harmonic transition-state theory on RPBE//rev-vdW-DF2 gives the reaction Ti(N(CH3)2)2Cl2* → Ti(CH3NCH2)(N(CH3)2)Cl2* + H* on Al-terminated γ-TiAl(110) precovered with 3.7 N(CH3)2 per nm² (A = 1.37 nm²) (remark: may include the slab's own magnetism; the program warned about an electronic state; no saddle was found on the path; may be too fast, as any rise to the separated fragments isn't counted; the reactant is unbound in this method, so this means little) a log10(k1/s⁻¹), forward step, T = 200 °C of -2.0, a log10(k1/s⁻¹), forward step, T = 300 °C of 0.8 and a log10(k1/s⁻¹), forward step, T = 400 °C of 2.9. RPBE//rev-vdW-DF2 predicts that the surface reaction SiH₃SiH₂SiH₂(a) → SiH₃SiH₂(a) + SiH₂(a) on NiSi(010) terminated by both Ni and Si atoms (cell with b < a < c) (remark: an adsorbate has partly split; the barrier may be far too high, as the path may not begin at the reactant's lowest pose) has an activation energy from the adsorbed reactant of 0.67 eV. DFT (r2SCAN) gives a Ga atom (bonded to 4 O and 1 H; to 4 O without the defect; 1.79 Å from the defect) at interstitial H (charge -1; as H on metal; nearest metals Zn at 1.7 Å, Ga at 1.8 Å, Ga at 2.7 Å, Zn at 2.8 Å and Zn at 3.0 Å) in amorphous gallium zinc oxide with an atomic Ga:Zn ratio of 1:2 (remark: such values missed their lab check; a learned potential made the glass; usually not the lowest form at this charge; includes a lasting rearrangement of the glass; the sign means little, as η is near 1) a quadrupole interaction constant C_Q of the ⁷¹Ga nucleus of 4.2 MHz and an electric-field-gradient (EFG) asymmetry η of 0.99. rev-vdW-DF2 predicts that an ordered monolayer of the carboxylic acid C12H24O2 (R-COOH → RCOO* + ½ H2, R = undecyl) on bare Ag(111) surface (4.63 molecules/nm², 1 per cell) (remark: this kind of calculation missed its lab check) has a coating thickness t (highest atom of the surface before coating to highest atom of the monolayer, H ignored) of 14.2 Å. hybrid DFT (HSE06) gives the complex formed by Be incorporated on the Ga sublattice and Cl incorporated on the O sublattice in beta-Ga₂O₃ (most stable geometry for each charge state) (remark: not checked against measurements) a charge-state +1 relaxation volume, Fermi level pinned to the valence band edge of 3.3 Å3 and a relaxation volume of the defect with charge +1, electron chemical potential at the CBM of 10.7 Å3. DFT (r2SCAN) gives an In vacancy near the interface of Al₂O₃ on In-terminated InP(001) (0.2 Å into the InP from interface 1, the upper cation-terminated (001) face of InP against Al2O3, at a site bonded to 3 O + 2 P, Fermi level at the VBM of InP, against tetragonal In) (remark: one site in one model; a charge may be bound only by the small cell; not checked against measurements) a formation energy of the defect with charge q = -2 of 5.04 eV. DFT (r2SCAN) predicts that an O atom (bonded to 1 Ga and 2 Zn at 1.85 to 1.98 Å) in amorphous gallium zinc oxide with an atomic Ga:Zn ratio of 1:5 (pristine structure from quench run 3) (remark: such values missed their lab check; a learned potential made the glass) has an electric quadrupole coupling constant C_Q of the O-17 nucleus of 4.90 MHz and an electric-field-gradient (EFG) asymmetry η of 0.31. PBEsol on HSE06 geometries predicts that the complex formed by O incorporated on the C sublattice and S incorporated on the C sublattice in 4H-SiC (4H polytype, charge +1, spin 1/2, on the hexagonal site of C and the hexagonal site of C, about C1 symmetry, nucleus: Si with 1 O at 1.77 Å and 3 C at 1.84 to 1.88 Å, 3.22 Å from the atom with the most spin) (remark: probably depends on the cell's size; sensitive to the k-mesh; rough, as it's sensitive to the k-mesh; the isotropic part lacks core polarization) has a ²⁹Si a_iso of -52.9 MHz and a b(²⁹Si) (A∥ = a + 2b) of -1.14 MHz. DFT-LDA predicts that wurtzite GaN with Sr on 16.7% of the cation sites and Sn on 16.7% of the cation sites (stress-free, one quasi-random Ga32Sr8Sn8N48 cell) (remark: not checked against measurements; the gap is narrow, which makes responses unsure) has a static dielectric tensor component ε11 = ε22 at constant strain (3 ∥ c) of 12.53 and a static dielectric constant along c at fixed strain of 14.58. PBEsol on r2SCAN geometries gives In diffusing by the vacancy mechanism in ScAl (Pm3̄m) (starting from In_Sc + V_Sc, lowest-energy pair with In moved to the Al site) (remark: not checked against measurements; the host rearranges differently round the pair and the lone vacancy) a vacancy–solute binding energy, positive for attraction of 0.30 eV. DFT (r2SCAN) gives the complex formed by Cl incorporated on the O sublattice and Zn incorporated on the Al sublattice in sapphire (Al₂O₃) (charge 0, atom: Cl with 3 Al at 2.13 to 2.23 Å, 1 Zn at 2.35 Å and 6 O at 2.69 to 2.75 Å, part of the defect) a ground-state Bader charge of Cl of -0.87 e. r2SCAN+rVV10 with HSE06 band edges predicts that Pd incorporated on the As sublattice in As₂Se₃ (C2/m) (Wyckoff letter i, multiplicity 4, bonded to 3 Se, mean bond length 2.47 Å) (remark: a charge may not be stable; a further charge may be stable; this method missed its lab check) has a highest stable charge q of 1 e. transition-state theory on r2SCAN+rVV10 gives the reaction O-Sn(iPr)(NMe2)2* + H2O → O-Sn(iPr)(NMe2)(OH)* + HNMe2 (co-reactant's ligand exchange; following O-H* + Sn(iPr)(NMe2)3 → O-Sn(iPr)(NMe2)2* + HNMe2; the grafted Sn is bonded to one O of the surface) on hydroxylated rutile SnO2(110), with 4.7 terminal OH and 4.7 bridging OH per nm² (1.29 nm² cell) (remark: this method missed its lab check on barriers; a lower path may exist; sensitive to the slab's thickness) a log10 r (r in s⁻¹ per free site), from the gas phase at 1 Torr and 300 °C of 4.8, a log10 r (r in s⁻¹ per free site), from the gas phase at 1 Torr and 400 °C of 4.4, a log k (base 10, s⁻¹) referenced to the adsorbed state, T = 100 °C of 8.2, a log k (base 10, s⁻¹) referenced to the adsorbed state, T = 200 °C of 9.1, a log k (base 10, s⁻¹) referenced to the adsorbed state, T = 300 °C of 9.6 and a log k (base 10, s⁻¹) referenced to the adsorbed state, T = 400 °C of 10.0. rev-vdW-DF2 predicts that the reaction MoCp(CO)2(NO)* → Mo(cyclo[CCHCHCHCH])(CO)2(NO)* + H* on Mo(321) precovered with 1.8 (Cp) per nm² (A = 1.67 nm²) has a r(C···H) of the scissile bond in the transition structure of 1.52 Å, a ν‡ (magnitude of the imaginary frequency, fixed slab) of 1136 1/cm, a Q_ads^TS (Bader, net) of -3.94 e and a zero-point energy contribution to the forward activation barrier of -0.20 eV. scalar-relativistic r2SCAN predicts that an isolated pair of neutral Ta and Hg atoms (lowest electronic state found, positive if the Hg end is positive) has an electric dipole moment at an internuclear distance of 1 Å of -0.60 D, an electric dipole moment at an internuclear distance of 1.1 Å of -1.07 D, an electric dipole moment at an internuclear distance of 1.2 Å of -1.71 D, an electric dipole moment at an internuclear distance of 1.3 Å of -2.38 D, an electric dipole moment at an internuclear distance of 1.4 Å of -2.91 D and an electric dipole moment at an internuclear distance of 1.5 Å of -3.09 D. rev-vdW-DF2 gives CH₂CHNCH₂/NiAl(100) (Al-terminated) a vibrational zero-point energy change accompanying adsorption of 0.06 eV, an adsorbate net charge from Bader charge analysis of -1.62 e, an adsorption-induced work function shift Δφ for a surface area of 1.0 nm² per adsorbate of -0.35 eV and a top harmonic vibrational frequency of the adsorbed species of 3045 1/cm. DFT (r2SCAN) predicts that germanium dangling bond with two Ge neighbors and one O neighbor, near the interface between Ge(001) and GeO₂ (0.9 Å into the Ge from interface 1, total charge 0, reaction: Ge• + NH3 → Ge-NH2 + H) (remark: one path at one site in one model; the bonds that change differ from those named; the released atom ends up bonded, not free; not checked against measurements) has a forward activation energy of 1.60 eV, a reverse energy barrier of 0.17 eV and an energy of reaction (final minus initial state) of 1.42 eV. rev-vdW-DF2 predicts that the band of the O-H stretch of weakly hydrogen-bonded OH bonded to Si (one mode per cell) at the reacting site before the step Si-O-H* + HfCl4 → Si-O-HfCl3* + HCl (earlier: SiCl4 binds at O-H and loses Cl as HCl, then H2O replaces the grafted group's Cl with OH, releasing HCl (three times)) on OH-terminated α-cristobalite SiO₂(101) with 4.9 single Si-OH groups per nm² (simulation cell of 1.6 nm²) has a mean bond length ⟨r⟩ of the stretching bonds of 0.977 Å. rev-vdW-DF2 gives an ordered monolayer of the sulfonic acid C18H38O3S (R-SO3H → RSO3* + ½ H2, R = octadecyl) on bare (110) surface of RuAl (3.99 molecules/nm², 1 per cell) (remark: r2SCAN+rVV10's magnetism here may be an artefact) a total number of gauche linkages in the tails of 0 per cell, a mean number of surface anchoring bonds of 2 per molecule and an average adsorbate–substrate bond length d(O–Ru) of 2.13 Å. LC-ωPBE-D3(BJ)/SMD//B3LYP-D4 gives the aqueous cleavage of the Si-N bond of SiF3-NHBH2 (a cluster model of SiBN) by water (3 further explicit waters, in pure water, associative path) (remark: this method missed its lab check) a Gibbs free energy of the reactant complex relative to the separated reactants at 25 °C of 23.5 kJ/mol, a Gibbs free energy at 25 °C of adduct intermediate Int1 referenced to the infinitely separated reactants of 2.8 kJ/mol, a ΔG‡ of TS2 (3 H transfers) measured from the separated reactants at 25 °C of 45.5 kJ/mol, a G(INT2, adduct) − G(separated reactants) at 25 °C of 13.8 kJ/mol and a Gibbs free energy change from the separated reactants to the product complex at 25 °C of -27.8 kJ/mol. PBEsol on HSE06 geometries predicts that the complex formed by Nb incorporated on the Hf sublattice and Sc incorporated on the Hf sublattice in monoclinic HfO₂ (charge +1, spin 1/2, about C1 symmetry, nucleus: Nb with 7 O at 1.88 to 2.28 Å, part of the defect, 4.27 Å from the atom with the most spin) (remark: transition-metal guests' couplings missed their lab check) has a ⁹³Nb isotropic hyperfine coupling constant of -1.18 MHz and a dipolar ⁹³Nb hyperfine coupling T (A∥ = A_iso + 2T) of 0.00 MHz. r2SCAN with a full core hole predicts that an O atom (neighbours Zn at 1.94 Å (which has 4 O), In at 2.09 Å (6 O), In at 2.27 Å (6 O), In at 2.30 Å (6 O)) in amorphous indium zinc oxide with an atomic In:Zn ratio of 2:1 (melt-quench model no. 3, without defects, 1 eV smearing, energy calibration from the experimental ZnO peak position) (remark: such values missed their lab check; a learned potential made the glass) has an O K-edge onset energy (σ = 0.25 Mb) of 531.61 eV, an O K-edge XAS centroid (528–548 eV) of 538.28 eV, an O K-edge XANES peak energy (peak 1 of 4) of 533.3 eV, an O K-edge NEXAFS peak energy (2nd peak out of 4) of 536.5 eV, a position of the 3rd of 4 oxygen K-edge X-ray absorption peaks of 541.0 eV and an O K-edge XANES peak energy (peak 4 of 4) of 545.0 eV. r2SCAN-D4/SMD//B3LYP-D4 predicts that the Cd(OH)(H₂O)₂-TeH + H₂O₂ reaction in water (Cd–Te bond oxidation, cluster model of CdTe) (stepwise oxidative pathway, 1 M etchant, 3 added explicit waters) (remark: this method missed its lab check; a structure keeps a stray imaginary mode; includes the metal's uptake of water; the metal may hold too few waters) has a Gibbs energy of the sixth intermediate relative to the separated reactants (with the bond whole and a new group other than water on the metal after the oxidant has split, 25 °C) of -205.3 kJ/mol, a Gibbs energy of the seventh transition state relative to the separated reactants (Cd-O forms and Cd-Te breaks, 25 °C) of -173.3 kJ/mol and a Gibbs free energy change from the separated reactants to the product complex at 25 °C of -178.5 kJ/mol. ωB97M-V/C-PCM//B3LYP-D4 gives aqueous-phase scission of the silicon–germanium bond in Si(OH)F₂-GeH₃ (a molecular model for SiGe) by the HF₂⁻ ion (extra explicit waters: 3, etchant: 1 M, mechanism: associative, path: alternative to the lowest found) (remark: this method missed its lab check; ωB97M-V's barriers for Ge and SiGe are far above those from measured etch rates) a Gibbs free energy barrier at 25 °C (largest rise from the reactants or any preceding minimum) of 56.7 kJ/mol. hybrid DFT (HSE06) gives interstitial H near the interface of Al2O3 on Ge(001) (0.5 Å into the amorphous Al2O3 from interface 2, the lower (001) face of Ge against Al2O3, bonded to 1 O at charge +1, bonded to 1 O at charge -1) (remark: one site in one model; one charge is only metastable; the H stays a proton, with its electrons on the stack's own atoms; not converged with the cell's size; this method missed its lab check) an E(0/-1) − EV, with EV of Ge of -0.57 eV, an energy from the 0/-1 defect level up to the conduction band minimum of germanium of 1.23 eV, a thermodynamic charge-state transition energy (0/-1) measured from the valence band top of amorphous Al₂O₃ of 1.69 eV and a separation between the amorphous Al₂O₃ conduction-band edge and the 0/-1 trap level, EC − Et of 3.75 eV. DFT (r2SCAN) predicts that extra O atom at an interstitial site near the amorphous HfO₂/amorphous InGa₃Zn₂O₈ interface (0.4 Å into the amorphous InGa3Zn2O8 from interface 2, bonded to 1 Ga + 1 Hf + 1 O at charge 0, bonded to 1 Ga + 2 Hf + 1 Zn at charge -2) (remark: one site in one model; the glass itself may hold the carrier; the same calculation in HSE06 missed its lab check) has a thermodynamic charge-state transition energy (0/-2) measured from the valence band top of amorphous InGa₃Zn₂O₈ of 0.94 eV. CCSD(T)//PBE0-D3(BJ) predicts that the gas-phase reaction Cr(OAc)3 → Cr(OAc)2 + OAc (remark: not checked against measurements; the program warned about an electronic state) has an enthalpy of bond dissociation at 298 K of 362.4 kJ/mol. transition-state theory with Eckart tunneling on PBE0-D3(BJ)//ωB97X-D3(BJ) gives the gas-phase ligand exchange PtH(CH3)2Cp + SiH4 → PtH2(CH3)Cp + SiH3CH3 (remark: not checked against measurements) a base-10 logarithm of the limiting high-pressure rate constant k∞ in cm³ molecule⁻¹ s⁻¹ at 100 °C of -38.4, a base-10 logarithm of the limiting high-pressure rate constant k∞ in cm³ molecule⁻¹ s⁻¹ at 200 °C of -33.3, a base-10 logarithm of the limiting high-pressure rate constant k∞ in cm³ molecule⁻¹ s⁻¹ at 300 °C of -29.9 and a base-10 logarithm of the limiting high-pressure rate constant k∞ in cm³ molecule⁻¹ s⁻¹ at 400 °C of -27.6. rev-vdW-DF2 gives the band of the in-plane vibration of H bonded to three Ir (the lower in wavenumber of 2 such; one mode per cell) at the reacting site before the step OMe* + H* → MeOH (earlier: MeOH dissociates at a bond to H) on clean Ir(111) surface (simulation cell of 1.0 nm²) (remark: not checked against measurements) an integrated IR absorption intensity per cell, polarised along the surface normal of 0.0 km/mol. PBE0-D3(BJ)/SMD//B3LYP-D4 gives aqueous-phase scission of the silicon–oxygen bond in Si(OH)F₂-OSiH₃ (a molecular model for SiO₂) by the OH⁻ ion (plus 4 explicit H2O, etchant conc. 1 M, proceeding associatively) (remark: this method missed its lab check; the change with temperature is unreliable) a log10 k (Eyring, per bond, k in s⁻¹, 80 °C, 1 M etchant) of 4.4. optB86b-vdW on r2SCAN geometries gives solute Ag atoms in MoP (P6̄m2) (chemical-potential range limited by precipitation of the pure elements or by vacancies forming spontaneously, without other compounds as competing phases) (remark: the same calculation in r2SCAN missed its lab check) an activation energy for P-vacancy-mediated diffusion at equilibrium under Mo-rich conditions, referenced to the most stable site of 3.49 eV and a P-rich equilibrium activation enthalpy of diffusion via V_P, with its most stable site as the zero of energy of 6.92 eV. PBEsol + Landauer transport gives Ru substituting for Co at the Σ9 (221)[11̄0] symmetric tilt grain boundary of fluorite CoSi₂ (solute concentration per unit boundary area: 0.79 nm⁻²) (remark: the same calculation in r2SCAN missed its lab check on pure metals' clean boundaries; may not be converged) a RA_doped − RA_clean of -0.1 fΩ m², an area-normalized resistance of 1.80 fΩ m², an average probability of electron reflection of 59.6 % and a Landauer conductance per unit area of 0.3312 ×10¹⁵ S/m².